DFT results

[GGA-PBEsol] Si3GeO8 [C2], on the lattice of SnSi3O8 (remark: doubtful): mean Ge-site bond distance (CN = 4) = 1.742 Å